Calculated properties

Within PET-OMat-S (machine-learned potential), α-NaS [P-62m] is found to have an E − E(P63/mmc) of 8.25 meV atom⁻¹.
Within non-SCC DFTB+LJ (tight binding), zincblende BN (remark: doubtful: it includes the strain energy of another functional's geometry) is found to have an E − E(P63/mmc) of 394.3 meV atom⁻¹.
Within DFT (PBE), HfN [P6₃/mmc, #194] (initial structure: NiAs type) (remark: doubtful: it includes the strain energy of another functional's geometry) is found to have an E − E(P63/mmc) of 320.7 meV atom⁻¹.
BaH2 [P42/mnm] was studied in MACE-MPA-0+D3(BJ) (machine-learned potential), where its E − E(P63/mmc) equals 217.8 meV atom⁻¹.
WC-type NbN was studied in DFT-LDA (remark: doubtful: it includes the strain energy of another functional's geometry), where its E − E(P63/mmc) equals -11.58 meV atom⁻¹.
rocksalt InSe was studied in r2SCAN+D3(BJ) (remark: doubtful: it includes the strain energy of another functional's geometry), where its E − E(P63/mmc) equals 101.7 meV atom⁻¹.
Within PET-MAD-S 1.6 (machine-learned potential), GeC [P-6m2] (remark: doubtful: it includes the strain energy of another functional's geometry) is found to have an E − E(P63/mmc) of 876.6 meV atom⁻¹.
Within SCC-DFTB (tight binding), BC8 C is found to have an E − E(P63/mmc) of 761.9 meV atom⁻¹.
6H-SiC was studied in PBE+D3(BJ), where its E − E(P63/mmc) equals -615.8 meV atom⁻¹.
Within DFT (PBE), CuSe [P4/nmm, #129] (remark: doubtful: it includes the strain energy of another functional's geometry) is found to have an E − E(P63/mmc) of 50.98 meV atom⁻¹.